{"compound": "HfTi2SiO8", "space_group": "C2/m", "system": "-2% biaxial strain in the (001) plane", "method": "GGA-PBE", "longest Si bond length in the first coordination shell [Å]": 1.922, "out-of-plane strain normal to (001) [%]": 2.164}